Relaxed structures from a DFT study of these cases:
- C on O's site with added F near the interface of amorphous SiO2 on amorphous InGaZnO4
- C on O's site near the interface of amorphous SiO2 on amorphous InGaZnO4

They can include metastable forms and reference structures, such as a clean host or a free molecule. Learned potentials proposed many of the starting structures, and made any amorphous part.

A periodic cell (CFGa20In20O149Si35Zn20, charge +1), relaxed in r2SCAN:
246
Lattice="11 0 0 0 11 0 0 0 26.3236" pbc="T T T"
Si 9.34 10.048 0.123
O 4.761 10.268 0.067
O 7.646 9.94 0.174
O 6.744 1.863 0.37
O 9.796 0.513 0.473
O 1.545 7.453 0.513
Zn 8.861 2.111 0.584
O 4.655 3.72 0.558
Zn 0.456 5.746 0.601
Ga 6.304 0.136 0.708
O 2.159 2.489 0.725
O 2.113 10.413 0.804
In 5.395 5.778 0.869
O 9.545 5.986 0.988
O 6.606 7.467 1.169
O 10.004 8.998 1.201
In 8.612 7.527 1.872
Ga 0.928 8.676 1.902
Zn 3.012 3.852 1.959
In 1.92 0.978 2.187
O 9.091 3.147 2.183
O 1.078 4.696 2.216
O 6.094 10.741 2.47
O 4.326 5.377 2.641
Zn 4.661 9.326 2.647
O 2.757 8.413 2.804
Ga 10.707 3.564 2.885
O 6.049 2.786 3.082
O 0.015 7.438 3.101
O 0.786 10.211 3.139
O 3.554 10.894 3.3
O 0.536 2.002 3.405
O 3.203 2.508 3.432
Zn 7.92 2.412 3.489
Ga 5.598 4.453 3.691
Zn 3.708 6.952 3.706
O 8.186 8.465 3.676
Zn 7.448 10.22 3.812
O 7.05 5.56 3.936
Zn 0.804 5.851 3.925
In 5.087 1.167 3.954
Ga 2.314 9.786 4.124
O 8.638 0.701 4.205
O 5.178 8.18 4.233
O 10.332 4.49 4.505
In 10.702 0.513 4.647
Zn 6.862 7.348 4.826
In 9.976 8.098 4.791
O 2.472 6.094 4.939
Ga 2.595 2.159 5.138
O 6.213 10.844 5.247
O 1.819 0.505 5.413
O 7.363 2.925 5.436
O 4.811 4.473 5.362
In 8.296 4.861 5.52
O 2.768 8.957 5.675
O 10.664 9.74 5.771
O 4.308 1.816 5.91
O 8.612 6.909 5.903
Zn 5.07 9.338 5.919
O 0.245 6.893 6.071
Zn 10.874 3.572 6.209
Ga 3.233 4.899 6.224
In 7.985 1.067 6.331
O 10.171 1.76 6.311
O 1.897 3.499 6.285
Ga 1.954 7.465 6.427
Ga 5.723 3.32 6.57
O 6.191 7.93 6.936
In 2.061 10.443 7.241
O 9.569 4.685 7.302
O 6.81 4.657 7.361
O 3.153 6.351 7.427
Ga 10.05 6.545 7.478
O 8.238 10.345 7.465
O 6.208 1.701 7.594
Zn 10.117 9.684 7.643
O 4.272 10.099 7.616
Ga 4.548 0.92 7.682
O 4.055 3.815 7.766
Zn 4.981 6.867 7.959
O 1.542 8.554 8.011
Ga 7.545 8.691 7.952
O 2.803 1.246 8.303
Zn 10.429 1.589 8.315
O 9.257 8.002 8.34
Ga 2.42 3.036 8.374
O 8.567 2.132 8.466
Ga 8.069 3.968 8.545
O 0.382 10.914 8.461
O 0.459 6.074 8.75
O 0.624 3.149 8.842
Ga 6.901 1.464 9.393
In 2.118 7.156 9.433
Zn 4.954 4.22 9.483
O 4.188 7.686 9.566
O 6.856 9.119 9.645
O 5.083 0.738 9.728
Ga 10.866 4.61 9.678
O 6.699 3.307 9.848
In 4.784 9.64 9.845
O 9.051 4.86 9.908
O 6.898 6.265 9.856
Zn 0.944 9.904 10.108
O 3.232 3.286 10.192
C 5.718 5.95 10.176
O 2.85 10.265 10.789
O 7.666 0.779 10.934
In 3.24 1.294 10.877
In 8.376 9.743 10.929
O 10.289 10.551 10.858
F 3.045 5.923 10.987
O 1.328 8.212 11.134
Ga 8.249 5.938 11.196
O 0.519 5.057 11.362
O 9.75 2.696 11.469
Zn 2.209 4.072 11.605
Ga 4.722 6.772 11.657
O 9.087 7.454 11.692
Ga 10.569 1.096 11.836
In 7.707 2.814 11.763
O 1.302 1.834 11.898
O 4.725 8.609 12.1
O 5.708 2.621 12.376
O 7.474 4.847 12.438
In 0.201 7.017 12.423
Zn 10.58 3.961 12.707
In 2.671 9.133 12.784
O 7.577 9.557 12.854
O 3.595 1.19 12.991
O 4.466 5.742 13.218
O 9.895 0.216 13.397
Si 5.078 1.621 13.531
O 2.32 4.247 13.522
O 2.152 6.993 13.468
Zn 7.884 0.363 13.625
Zn 8.547 8.025 13.611
Ga 5.75 9.31 13.587
O 5.913 0.226 13.662
O 10.184 5.635 13.669
O 10.452 8.56 13.713
O 1.342 10.439 13.766
In 5.946 4.266 13.928
In 1.859 1.98 14.01
O 8.16 2.264 13.989
Si 2.986 5.68 13.992
O 10.824 2.741 14.178
Si 10.809 10.073 14.156
O 6.607 7.83 14.396
O 4.033 9.32 14.53
O 5.021 2.6 14.787
Si 9.408 2.652 14.989
Si 9.732 5.57 15.228
O 8.633 6.779 15.429
O 9.051 4.144 15.532
O 6.371 5.368 15.527
O 3.31 5.71 15.568
Si 6.968 6.82 15.631
O 10.349 10.189 15.711
O 2.091 2.076 15.977
Si 4.006 9.752 16.119
O 9.604 1.662 16.242
O 0.02 5.77 16.159
O 5.35 10.627 16.299
O 2.696 10.581 16.536
O 7.858 10.802 16.506
Si 9.447 0.112 16.683
O 6.585 7.469 17.049
O 4.371 3.798 17.08
Si 3.529 5.154 17.08
O 4.153 8.494 17.102
Si 2.436 1.074 17.166
Si 6.476 0.231 17.271
O 6.281 1.833 17.381
O 2.037 4.952 17.697
Si 0.54 5.563 17.672
Si 4.944 2.579 17.948
Si 5.2 7.552 17.898
O 3.763 1.474 18.024
O 4.4 6.16 18.01
O 1.226 1.033 18.231
O 9.897 10.839 18.198
O 0.563 7.05 18.312
O 10.516 4.611 18.494
O 6.416 10.599 18.76
Si 10.891 0.778 19.076
O 10.025 2.125 19.318
O 5.693 8.132 19.333
O 5.363 3.137 19.415
O 2.602 8.155 19.643
Si 10.304 3.639 19.773
Si 1.155 7.43 19.755
Si 5.847 9.648 19.931
O 3.119 4.034 20.414
O 4.333 10.011 20.396
O 0.274 0.082 20.472
O 0.157 8.445 20.519
O 1.348 6.072 20.6
O 0.644 3.565 20.658
Si 4.699 3.883 20.669
O 9.098 4.186 20.727
O 5.249 5.397 20.875
Si 3.323 8.865 20.919
Si 1.777 4.601 21.085
O 6.739 9.774 21.264
Si 0.596 9.774 21.351
O 4.048 7.691 21.791
O 2.162 9.62 21.752
O 4.957 3.028 22.015
Si 5.009 6.426 22.099
Si 8.82 3.974 22.306
O 7.538 3.033 22.533
O 6.484 6.958 22.453
O 1.933 4.692 22.684
O 10.797 9.867 22.728
Si 6.734 10.362 22.796
O 6.059 0.833 22.851
O 8.905 8.034 22.873
Si 6.1 2.43 22.982
O 10.165 3.414 23.004
O 8.536 5.398 23.1
O 8.303 10.593 23.167
O 4.375 5.565 23.349
Si 7.852 6.886 23.262
Si 9.428 9.475 23.44
O 6.038 9.37 23.843
Si 2.921 5.045 23.895
O 5.767 2.878 24.506
Si 10.584 3.4 24.575
O 2.342 6.331 24.711
O 0.753 2.311 24.808
O 2.97 3.686 24.794
O 7.574 6.933 24.871
O 9.734 9.396 25.017
O 3.017 0.907 25.13
O 2.829 9.068 25.069
O 10.922 4.884 25.188
O 9.145 3.125 25.317
Si 2.259 2.348 25.426
In 8.719 5.23 25.61
In 6.168 8.449 25.638
Si 2.738 7.556 25.695
Si 3.161 10.453 25.89
Si 5.96 3.184 26.078
O 4.295 7.261 26.167
O 6.89 4.526 26.304

A periodic cell (CFGa20In20O149Si35Zn20, charge +5), relaxed in r2SCAN:
246
Lattice="11 0 0 0 11 0 0 0 26.3236" pbc="T T T"
O 6.908 4.519 0.013
Si 9.358 10.093 0.116
O 4.746 10.254 0.14
O 7.659 9.96 0.214
O 9.818 0.546 0.514
O 6.755 1.886 0.463
Zn 0.502 5.795 0.49
O 1.616 7.462 0.532
Zn 8.889 2.14 0.577
O 4.665 3.748 0.595
Ga 6.306 0.146 0.73
O 2.16 2.483 0.74
In 5.434 5.801 0.87
O 2.086 10.359 0.862
O 9.606 6.05 0.966
O 6.622 7.502 1.17
O 10.069 9.041 1.17
In 8.632 7.593 1.803
Ga 0.982 8.776 1.837
Zn 3.088 3.86 1.923
O 9.182 3.302 2.106
O 1.185 4.769 2.136
In 1.936 1.009 2.19
O 6.072 10.826 2.514
O 4.379 5.46 2.682
Zn 4.655 9.42 2.652
Ga 10.804 3.671 2.806
O 2.791 8.486 2.879
O 0.109 7.555 3.114
O 6.058 2.926 3.177
O 0.756 10.255 3.242
Zn 7.925 2.635 3.345
O 0.603 2.117 3.404
O 3.251 2.576 3.45
O 3.539 10.98 3.358
O 8.235 8.589 3.597
Zn 0.969 5.963 3.725
Zn 3.789 7.021 3.697
Zn 7.54 10.369 3.742
Ga 5.646 4.601 3.766
O 7.109 5.724 3.91
In 5.088 1.271 3.976
O 8.6 0.969 4.069
Ga 2.324 9.857 4.166
O 5.198 8.296 4.303
O 10.486 4.665 4.432
In 10.654 0.683 4.586
Zn 6.948 7.523 4.725
In 10.062 8.331 4.712
O 2.496 6.162 4.987
Ga 2.543 2.22 5.115
In 8.54 5.055 5.318
O 6.337 10.982 5.275
O 1.705 0.587 5.478
O 7.466 3.264 5.499
O 4.888 4.671 5.468
O 9.855 10.102 5.716
O 2.781 9.133 5.79
O 4.224 1.828 5.924
O 8.77 7.059 5.863
Zn 5.182 9.457 5.934
In 7.978 1.235 6.171
O 10.113 1.975 6.238
O 1.901 3.589 6.241
Zn 10.939 3.754 6.166
Ga 3.26 4.926 6.332
O 0.346 7.544 6.285
Ga 2.154 7.496 6.308
Ga 5.881 3.619 6.651
O 6.293 8.126 7.012
O 9.622 4.894 7.285
In 2.174 10.617 7.299
Ga 10.033 6.829 7.432
O 6.352 2.018 7.505
O 3.324 6.543 7.455
Ga 4.712 1.161 7.641
O 6.768 4.997 7.578
Zn 9.95 10.059 7.61
O 4.442 10.312 7.616
O 4.048 3.936 7.838
Zn 5.518 6.515 7.797
O 8 10.859 7.955
Ga 7.505 9.004 8.058
Zn 10.597 1.841 8.16
O 9.225 8.323 8.348
O 0.371 0.091 8.37
O 2.919 1.292 8.512
Ga 8.125 4.117 8.537
O 8.801 2.375 8.604
Ga 2.554 3.147 8.553
O 1.977 8.961 8.565
O 0.415 6.37 8.762
O 0.734 3.359 8.864
Ga 7.362 1.335 9.281
In 2.293 7.125 9.383
O 5.464 0.951 9.62
Ga 10.892 4.84 9.615
O 4.599 7.713 9.715
In 4.847 9.919 9.673
O 6.827 9.201 9.806
Zn 0.679 9.582 9.837
O 6.887 3.311 9.931
O 9.029 5.105 9.874
O 6.38 6.473 10.002
Zn 5.086 2.901 10.31
O 3.189 3.034 10.418
F 3.256 5.626 10.363
C 5.46 7.207 10.538
In 2.62 1.047 10.841
O 10.284 10.349 10.817
Ga 8.009 6.126 10.972
O 8.033 0.763 11.149
In 8.412 9.547 11.059
O 3.358 10.118 11.125
O 1.395 8.133 11.174
O 0.613 5.105 11.314
Ga 10.136 1.045 11.634
O 9.62 2.849 11.693
Zn 2.518 4.339 11.653
O 8.979 7.503 11.66
O 5.406 7.429 11.792
O 0.923 1.587 11.87
In 7.636 3.102 11.884
O 5.65 2.614 12.277
O 7.247 5.194 12.373
In 0.178 6.927 12.38
Zn 10.868 3.914 12.738
O 3.383 1.352 12.831
In 2.516 8.999 12.784
O 4.104 5.321 13.062
O 7.535 9.393 13.142
O 5.77 0.178 13.25
Ga 5.765 5.948 13.157
O 9.751 0.169 13.338
Zn 7.763 0.432 13.265
Si 4.906 1.584 13.3
O 1.922 4.203 13.545
O 10.068 5.569 13.648
O 2.044 6.925 13.572
Zn 8.635 7.883 13.66
O 10.461 8.524 13.659
O 1.27 10.426 13.777
Ga 5.826 9.406 13.855
In 1.637 1.735 13.96
Si 2.791 5.526 14.025
Si 10.712 10.065 14.1
O 7.949 2.199 14.28
O 10.715 2.676 14.27
O 6.221 7.489 14.356
O 4.018 9.216 14.369
O 4.86 2.166 14.777
O 6.3 5.146 15.022
Si 9.37 2.563 15.105
Si 9.665 5.47 15.206
O 8.491 6.674 15.351
In 6.394 3.168 15.513
O 8.888 4.075 15.602
O 3.296 5.566 15.56
Si 6.85 6.567 15.58
O 10.295 10.172 15.664
O 2.059 1.942 15.9
Si 3.981 9.607 16.009
O 5.421 10.421 16.058
O 10.925 5.625 16.158
O 9.527 1.609 16.377
O 2.726 10.459 16.464
O 7.831 10.71 16.511
Si 9.422 0.019 16.721
O 4.198 8.324 16.925
O 6.454 6.986 17.044
Si 2.359 0.943 17.095
O 4.498 3.722 17.05
Si 3.44 5.009 17.073
Si 6.421 0.09 17.181
O 6.185 1.768 17.239
O 1.961 4.671 17.612
Si 0.486 5.38 17.673
Si 5.094 7.38 17.895
O 3.684 1.362 17.976
Si 4.832 2.455 18.04
O 1.152 0.86 18.133
O 4.207 6.047 18.052
O 9.85 10.688 18.218
O 0.6 6.876 18.26
O 10.459 4.448 18.489
O 6.202 10.591 18.671
Si 10.869 0.632 19.085
O 5.678 8.092 19.21
O 10.018 1.983 19.329
O 5.323 2.972 19.46
O 2.584 8.029 19.593
Si 1.138 7.298 19.724
Si 10.281 3.498 19.807
Si 5.753 9.592 19.894
O 4.238 9.909 20.33
O 3.108 3.925 20.404
O 0.331 10.945 20.442
O 0.132 8.32 20.462
O 1.329 5.941 20.56
O 0.642 3.442 20.655
Si 4.674 3.78 20.732
O 9.069 4.06 20.728
O 5.26 5.282 20.858
Si 3.283 8.73 20.893
Si 1.762 4.49 21.098
O 6.67 9.761 21.189
Si 0.579 9.627 21.337
O 4.076 7.582 21.715
O 2.131 9.433 21.761
O 4.924 2.947 22.074
Si 5.03 6.33 22.085
Si 8.801 3.908 22.324
O 6.496 6.882 22.415
O 7.508 2.983 22.563
O 1.938 4.628 22.686
O 10.783 9.774 22.7
Si 6.717 10.316 22.752
O 6.034 0.776 22.866
O 8.89 7.985 22.883
Si 6.089 2.367 23.039
O 10.164 3.357 22.992
O 8.54 5.346 23.09
O 8.294 10.549 23.057
O 4.378 5.497 23.334
Si 7.849 6.826 23.258
Si 9.403 9.439 23.415
O 6.053 9.303 23.8
Si 2.923 5 23.901
O 5.765 2.813 24.565
Si 10.581 3.377 24.563
O 2.36 6.299 24.716
O 0.743 2.287 24.826
O 2.975 3.65 24.812
O 7.557 6.884 24.866
O 9.691 9.449 24.997
O 2.843 9.058 25.081
O 2.993 0.87 25.185
O 10.925 4.868 25.158
O 9.133 3.127 25.299
Si 2.245 2.323 25.438
In 8.738 5.223 25.63
In 6.193 8.445 25.62
Si 2.779 7.535 25.681
Si 3.152 10.421 25.928
Si 5.97 3.184 26.121
O 4.338 7.248 26.133

A periodic cell (CFGa20In20O149Si35Zn20, charge +5), relaxed in r2SCAN:
246
Lattice="11 0 0 0 11 0 0 0 26.3236" pbc="T T T"
O 7.697 10.033 0.241
Si 9.368 10.072 0.154
O 4.607 10.217 0.298
O 6.714 1.861 0.417
Zn 0.504 5.692 0.48
O 9.913 0.539 0.645
Zn 8.755 2.113 0.562
O 4.593 3.683 0.627
O 1.615 7.363 0.566
Ga 6.229 0.126 0.675
O 1.948 2.372 0.708
O 1.879 10.262 0.789
In 5.398 5.763 0.916
O 9.605 5.946 0.982
O 6.673 7.439 1.168
O 10.05 8.997 1.179
In 0.817 0.839 1.64
Zn 2.938 3.641 1.917
In 8.677 7.498 1.85
Ga 0.956 8.644 1.865
O 9.126 3.225 2.091
O 1.117 4.722 2.174
O 6.058 10.887 2.466
Zn 4.519 9.558 2.568
O 4.299 5.551 2.671
Ga 10.707 3.677 2.842
O 2.65 8.576 2.862
O 6.031 2.998 3.092
O 10.99 7.48 3.119
O 0.583 10.275 3.216
O 0.528 2.081 3.321
O 3.531 0.073 3.421
Zn 7.877 2.607 3.371
Zn 3.658 7.102 3.647
O 8.2 8.558 3.601
Zn 7.492 10.339 3.641
O 3.411 2.977 3.679
Ga 5.448 4.603 3.762
Zn 0.89 5.912 3.788
In 5.059 1.345 3.864
O 8.629 0.887 4.018
O 6.982 5.677 3.967
Ga 2.221 10.034 4.088
O 5.087 8.368 4.172
O 10.383 4.575 4.496
Zn 6.82 7.525 4.608
In 10.65 0.713 4.684
In 9.996 8.28 4.765
O 2.43 6.208 4.988
Ga 2.585 2.283 5.115
O 6.267 0.012 5.17
O 7.385 3.067 5.376
In 8.375 4.985 5.404
O 1.696 0.717 5.502
O 4.859 4.833 5.569
O 2.53 9.201 5.718
Zn 5.089 9.517 5.796
O 9.995 10.053 5.787
O 8.72 6.983 5.894
O 4.333 2.016 5.976
In 7.915 1.088 6.074
Zn 10.85 3.682 6.247
Ga 3.162 5.004 6.331
O 0.27 7.376 6.261
O 9.977 1.915 6.386
O 1.869 3.591 6.364
Ga 2.058 7.563 6.36
Ga 5.784 3.378 6.46
O 6.269 8.121 6.715
Zn 5.569 6.353 7.149
O 6.814 4.779 7.256
O 9.57 4.816 7.32
In 2.026 10.598 7.301
O 3.25 6.574 7.448
Ga 9.993 6.73 7.45
O 4.319 10.251 7.506
O 6.311 1.884 7.559
Ga 4.603 1.098 7.675
Zn 9.952 9.916 7.693
O 7.935 10.687 7.774
O 3.959 4.001 7.942
Ga 7.453 8.793 7.947
O 9.17 8.212 8.331
O 2.817 1.321 8.37
Zn 10.324 1.769 8.364
Ga 2.353 3.118 8.399
O 0.271 0.063 8.477
Ga 7.993 4.154 8.538
O 1.824 8.824 8.467
O 0.414 6.296 8.813
O 8.509 2.37 8.9
O 0.564 3.281 8.855
Ga 7.17 0.903 9.042
O 6.177 6.489 9.078
In 2.274 7.07 9.441
O 5.222 0.8 9.58
Ga 10.8 4.778 9.619
In 4.728 9.737 9.58
Zn 4.845 3.92 9.711
O 6.753 9.104 9.662
O 8.979 5.148 9.822
O 4.483 7.632 9.976
Zn 0.872 9.689 9.969
O 6.67 4.022 10.051
C 5.562 6.946 10.05
O 3.127 3.179 10.302
F 3.187 5.646 10.647
O 2.941 10.157 10.693
O 7.725 0.525 10.784
In 3.036 1.203 10.77
O 10.265 10.132 10.94
In 8.251 9.502 11.105
In 7.742 2.608 11.23
Ga 7.864 5.747 11.164
O 6.08 6.631 11.246
O 0.419 5.013 11.375
O 1.539 7.985 11.422
O 9.758 2.452 11.497
Zn 2.189 4.223 11.657
O 8.765 7.348 11.732
Ga 10.462 0.796 11.78
O 1.222 1.331 11.889
In 10.897 7 12.198
O 4.665 8.612 12.442
O 6.045 2.462 12.469
O 8.038 4.494 12.494
Zn 10.287 3.907 12.678
In 2.692 9.374 12.697
O 3.67 1.044 12.838
Ga 5.098 6.886 12.907
O 4.582 5.2 13.15
O 7.434 9.524 13.198
O 9.817 0.085 13.442
Si 5.043 1.635 13.44
O 2.467 3.699 13.471
O 10.347 5.636 13.711
Zn 8.491 7.966 13.702
O 10.409 8.457 13.693
Ga 5.609 9.498 13.866
O 1.295 10.351 13.893
In 1.714 1.663 13.966
Zn 7.884 0.278 14.076
O 5.861 0.377 14.052
In 6.874 3.766 14.086
O 10.835 2.703 14.179
Si 3.771 4.276 14.249
Si 10.745 9.955 14.209
O 6.235 7.451 14.307
O 8.182 2.159 14.374
O 4.747 2.92 14.492
O 3.913 9.338 14.703
Si 9.562 2.602 15.165
Si 9.792 5.594 15.224
O 8.498 6.681 15.257
O 9.128 4.141 15.545
O 6.369 5.065 15.498
O 3.467 5.199 15.525
Si 6.852 6.561 15.599
O 10.283 10.052 15.755
O 2.356 1.796 15.864
O 10.948 5.896 16.254
Si 3.932 9.595 16.334
O 9.814 1.583 16.368
O 5.374 10.341 16.488
O 7.883 10.826 16.493
Si 9.496 0.036 16.779
O 2.633 10.379 16.822
O 6.513 7.287 16.966
Si 2.434 0.953 17.232
O 4.311 3.543 17.213
Si 3.535 4.933 17.153
O 4.07 8.232 17.154
Si 6.498 0.085 17.38
O 6.202 1.672 17.447
O 2.002 4.927 17.657
Si 0.512 5.56 17.74
Si 5.187 7.367 17.944
O 4.461 5.934 18.028
O 1.115 1.135 18.128
Si 4.899 2.383 18.143
O 3.715 1.285 18.19
O 9.909 10.749 18.287
O 0.551 7.016 18.416
O 10.503 4.543 18.49
O 6.575 10.458 18.856
Si 10.896 0.771 19.114
O 5.765 7.997 19.315
O 9.973 2.073 19.371
O 5.352 3.004 19.557
O 2.621 8.033 19.727
Si 10.28 3.595 19.798
Si 1.138 7.39 19.861
Si 5.903 9.499 19.985
O 3.117 4.095 20.399
O 4.374 9.884 20.351
O 0.433 0.094 20.458
O 0.177 8.466 20.579
O 0.64 3.514 20.655
O 9.061 4.164 20.718
O 1.254 6.034 20.719
Si 4.67 3.849 20.752
O 5.311 5.33 20.968
Si 3.356 8.788 20.967
Si 1.752 4.56 21.121
O 6.713 9.622 21.367
Si 0.665 9.793 21.381
O 2.222 9.587 21.797
O 4.095 7.637 21.856
O 4.82 2.998 22.115
Si 5.045 6.368 22.185
Si 8.761 3.961 22.292
O 7.424 3.105 22.553
O 6.495 6.947 22.584
O 1.945 4.579 22.719
O 10.82 9.949 22.727
O 6.046 0.819 22.791
Si 6.725 10.354 22.837
O 8.944 8.069 22.933
Si 6.028 2.408 23.007
O 10.089 3.325 22.965
O 8.588 5.399 23.098
O 8.297 10.618 23.161
Si 7.923 6.881 23.295
O 4.378 5.502 23.418
Si 9.456 9.54 23.433
Si 2.925 4.95 23.928
O 6.035 9.478 24.002
Si 10.531 3.309 24.52
O 5.694 2.777 24.558
O 0.69 2.2 24.749
O 2.938 3.588 24.841
O 2.335 6.22 24.773
O 7.685 6.92 24.918
O 9.783 9.567 25.02
O 2.823 8.987 25.104
O 2.934 0.805 25.198
O 10.886 4.779 25.158
O 9.096 3.039 25.284
Si 2.179 2.262 25.404
In 8.712 5.159 25.635
In 6.23 8.355 25.644
Si 2.774 7.467 25.708
Si 3.057 10.362 25.957
Si 5.887 3.163 26.105
O 4.346 7.21 26.145
O 6.832 4.5 26.297

A periodic cell (CFGa20In20O149Si35Zn20, charge +5), relaxed in r2SCAN:
246
Lattice="11 0 0 0 11 0 0 0 26.3236" pbc="T T T"
O 6.909 4.531 0.017
Si 9.36 10.1 0.108
O 7.662 9.979 0.223
O 4.733 10.266 0.194
O 9.839 0.545 0.522
O 6.77 1.901 0.492
Zn 8.916 2.137 0.527
Zn 0.511 5.808 0.502
O 1.62 7.472 0.534
O 4.677 3.75 0.623
O 2.144 2.51 0.749
Ga 6.307 0.157 0.752
In 5.442 5.807 0.909
O 2.062 10.373 0.858
O 9.616 6.042 0.986
O 10.074 9.039 1.146
O 6.652 7.498 1.17
In 8.658 7.599 1.818
Ga 0.966 8.789 1.829
Zn 3.077 3.888 1.938
O 9.207 3.301 2.065
In 1.893 1.026 2.183
O 1.184 4.805 2.171
O 6.059 10.861 2.54
Zn 4.617 9.46 2.626
O 4.361 5.482 2.71
Ga 10.803 3.701 2.812
O 2.765 8.506 2.868
O 0.067 7.576 3.109
Zn 7.905 2.597 3.208
O 6.062 2.94 3.238
O 0.723 10.287 3.225
O 3.501 0.011 3.346
O 0.591 2.145 3.428
O 3.238 2.62 3.464
O 8.219 8.634 3.587
Zn 3.753 7.053 3.731
Ga 5.624 4.617 3.802
O 7.097 5.737 3.848
Zn 0.949 6.009 3.772
Zn 7.502 10.4 3.793
In 5.046 1.295 4
O 8.558 1.019 4.109
Ga 2.288 9.875 4.146
O 5.182 8.332 4.289
O 10.459 4.68 4.439
In 10.619 0.704 4.599
Zn 6.918 7.533 4.669
In 10.02 8.337 4.723
O 2.458 6.254 5.04
Ga 2.485 2.253 5.106
O 6.303 0.023 5.314
In 8.513 5.075 5.273
O 1.655 0.622 5.477
O 4.872 4.755 5.495
O 7.382 3.376 5.655
O 9.9 10.102 5.742
O 8.668 7.08 5.849
O 2.741 9.165 5.765
O 4.157 1.833 5.915
Zn 5.152 9.472 5.934
In 7.921 1.344 6.206
O 10.081 1.997 6.25
Zn 10.886 3.783 6.196
O 0.261 7.426 6.23
O 1.86 3.628 6.259
Ga 3.209 5 6.302
Ga 2.059 7.602 6.44
Ga 5.798 3.724 6.77
O 6.201 8.162 7.067
O 9.522 4.907 7.288
In 2.138 10.641 7.279
Ga 9.953 6.821 7.434
O 3.293 6.58 7.497
Ga 4.66 1.164 7.611
O 6.263 2.06 7.552
Zn 9.932 10.067 7.64
O 4.374 10.315 7.625
O 3.999 3.998 7.805
O 6.621 5.089 7.798
Zn 5.357 6.586 7.839
O 7.96 10.867 7.953
Ga 7.466 9.01 8.059
Zn 10.545 1.832 8.172
O 9.185 8.333 8.34
O 1.805 8.802 8.316
O 0.372 0.095 8.412
O 2.886 1.338 8.453
Ga 2.505 3.178 8.469
O 8.732 2.38 8.557
Ga 8.046 4.13 8.563
O 0.344 6.32 8.742
O 0.69 3.344 8.858
Ga 7.33 1.303 9.278
In 2.191 7.078 9.376
Ga 10.828 4.807 9.619
O 5.436 0.929 9.657
In 4.827 9.927 9.675
O 4.724 7.627 9.806
O 6.817 9.16 9.825
Zn 0.8 9.606 9.848
O 8.967 5.125 9.877
O 6.874 3.285 9.976
Zn 5.072 2.892 10.335
O 3.179 3.073 10.359
F 3.229 5.668 10.385
In 2.572 1.117 10.767
O 3.037 10.12 10.798
O 10.324 10.299 10.82
C 5.247 7.511 10.963
In 8.455 9.485 11.03
O 8.039 0.713 11.117
O 1.393 8.088 11.139
Ga 8.087 5.987 11.193
O 6.118 6.618 11.249
O 0.587 5.074 11.297
Ga 10.16 0.983 11.644
O 9.653 2.786 11.622
Zn 2.484 4.334 11.611
O 9.043 7.428 11.699
O 0.93 1.594 11.894
In 7.659 2.859 11.887
O 4.85 8.331 11.904
O 5.633 2.555 12.296
In 0.215 6.888 12.403
O 7.445 4.914 12.532
Zn 10.877 3.838 12.713
In 2.571 8.994 12.709
O 3.402 1.199 12.77
O 4.155 5.364 12.984
O 7.559 9.287 13.07
O 5.785 0.045 13.159
Ga 5.887 5.618 13.19
O 9.754 0.09 13.335
Si 4.921 1.444 13.263
Zn 7.761 0.262 13.406
O 1.985 4.188 13.506
O 2.092 6.909 13.531
Ga 5.741 9.141 13.474
O 10.13 5.504 13.645
Zn 8.674 7.851 13.695
O 10.502 8.465 13.693
O 1.29 10.383 13.746
In 1.685 1.67 13.948
Si 2.849 5.517 13.979
Si 10.744 10.013 14.109
O 10.735 2.6 14.238
O 6.266 7.295 14.192
O 7.972 2.087 14.302
O 4.054 9.212 14.344
O 4.875 2.011 14.751
Si 9.405 2.498 15.099
O 6.311 5.021 15.073
Si 9.694 5.405 15.192
O 8.501 6.593 15.321
In 6.392 3.028 15.518
O 3.356 5.528 15.513
Si 6.856 6.494 15.521
O 8.926 4.009 15.575
O 10.312 10.132 15.668
O 2.089 1.95 15.88
Si 4.02 9.623 15.972
O 10.936 5.6 16.158
O 5.4 10.466 16.158
O 9.583 1.568 16.385
O 2.732 10.459 16.399
O 7.849 10.705 16.529
Si 9.447 10.982 16.735
O 6.45 7.03 16.94
O 4.175 8.319 16.885
O 4.505 3.685 17.034
Si 3.476 4.995 17.039
Si 2.384 0.926 17.063
Si 6.442 0.077 17.226
O 6.214 1.765 17.284
O 1.995 4.686 17.587
Si 0.508 5.364 17.668
Si 5.105 7.394 17.833
O 3.694 1.341 17.972
O 4.26 6.033 18.003
O 1.166 0.844 18.092
Si 4.835 2.44 18.053
O 9.881 10.651 18.23
O 0.592 6.858 18.265
O 10.498 4.416 18.486
O 6.279 10.608 18.734
Si 10.906 0.613 19.071
O 5.703 8.094 19.151
O 10.049 1.958 19.325
O 5.307 2.968 19.473
O 2.582 7.996 19.59
Si 1.127 7.286 19.727
Si 10.307 3.472 19.806
Si 5.769 9.57 19.891
O 4.243 9.882 20.296
O 3.119 3.967 20.428
O 0.394 10.944 20.429
O 0.132 8.326 20.458
O 1.294 5.938 20.584
O 0.662 3.425 20.667
Si 4.683 3.786 20.747
O 9.082 4.032 20.714
O 5.304 5.275 20.87
Si 3.292 8.709 20.876
Si 1.758 4.496 21.118
O 6.647 9.709 21.218
Si 0.6 9.625 21.331
O 4.095 7.57 21.698
O 2.148 9.406 21.761
O 4.927 2.952 22.09
Si 5.051 6.328 22.087
Si 8.81 3.906 22.311
O 6.504 6.9 22.436
O 7.517 2.985 22.57
O 1.935 4.632 22.707
O 10.792 9.795 22.686
Si 6.712 10.31 22.76
O 6.037 0.775 22.857
O 8.909 7.991 22.872
Si 6.097 2.366 23.045
O 10.18 3.371 22.981
O 8.293 10.551 23.04
O 8.553 5.352 23.06
O 4.387 5.498 23.333
Si 7.873 6.829 23.251
Si 9.411 9.452 23.397
O 6.053 9.325 23.838
Si 2.935 5.009 23.909
O 5.78 2.799 24.581
Si 10.595 3.4 24.55
O 2.38 6.312 24.723
O 0.752 2.307 24.824
O 2.991 3.664 24.828
O 7.595 6.889 24.862
O 9.687 9.472 24.982
O 2.861 9.069 25.096
O 3.002 0.887 25.207
O 10.931 4.885 25.163
O 9.138 3.145 25.273
Si 2.251 2.341 25.448
In 8.745 5.232 25.644
In 6.218 8.434 25.632
Si 2.794 7.544 25.694
Si 3.15 10.434 25.946
Si 5.976 3.193 26.134
O 4.351 7.254 26.158
